First-principles data

Q: What does HSE06 give for BaAgCuGeS<sub>4</sub> (No. 82)?
A: The calculated min. direct gap is 2.20 eV and the calculated band gap in the presence of spin-orbit coupling is 1.95 eV.

Q: What does r2SCAN+rVV10 give for BeCrO4 (P3121)?
A: The density ρ is 2.84 g cm⁻³, the energy relative to competing phases is -2 meV atom⁻¹ and the energy of cohesion is 5.32 eV atom⁻¹.

Task: estimate the r2SCAN result for a (101)-oriented surface of L10 NiPt (No. 123) (remark: on (101), O next to Ni and Pt, H to Pt).
Answer: r²SCAN co-adsorption energy of adjacent H<sub>2</sub>O fragments -0.41 eV

Q: What does r2SCAN give for Sc<sub>4</sub>HfN<sub>5</sub> (No. 139)?
A: The density ρ is 6.25 g cm⁻³, the energy relative to competing phases is 16 meV atom⁻¹, the energy of cohesion is 6.82 eV atom⁻¹ and the DOS at the Fermi level is 0.13 per eV per atom.

Q: What does HSE06 give for Ag2S (Cmcm)?
A: The calculated min. direct gap is 1.85 eV, the calculated band gap in the presence of spin-orbit coupling is 1.84 eV and the density ρ is 6.10 g cm⁻³.
In experiments on Ag2S (P21/c), the band gap is 1.03 eV. In experiments on Ag2S (argentite), the density is 7.04 g/cm³ (given as specific gravity, natural mineral). In experiments on Ag2S (α), the band gap is 1.0 eV (approximate).

Q: What does r2SCAN+U+rVV10 give for Ca<sub>2</sub>CuO<sub>2</sub>I<sub>2</sub> (No. 124)?
A: The barrier height for layer gliding is 0.36 meV/Å² and the sliding energy barrier (higher value if there are two interlayer gaps) is 0.36 meV/Å².

Q: What does r2SCAN+rVV10 give for Sr3Te2S (P-3m1)?
A: The E<sub>form</sub> is -2.15 eV atom⁻¹.

Task: estimate the r2SCAN result for Hf<sub>2</sub>ZnGeSb<sub>2</sub> (No. 115).
Answer: average volume per atom 21.0 Å^3/atom

Task: estimate the r2SCAN result for Sr<sub>4</sub>Zr<sub>2</sub>GeSiO<sub>12</sub> (No. 148).
Answer: bulk modulus B 189 GPa

Task: estimate the r2SCAN result for K<sub>2</sub>CuHgInS<sub>4</sub> (No. 15).
Answer: bulk modulus B 24 GPa

Task: estimate the HSE06 result for HgSn<sub>4</sub>Se<sub>4</sub> (No. 12).
Answer: calculated min. direct gap 1.12 eV and calculated band gap in the presence of spin-orbit coupling 0.98 eV

Q: What does r2SCAN give for Mg<sub>2</sub>Ti<sub>3</sub>N<sub>2</sub> (No. 194)?
A: The bulk modulus B is 110 GPa.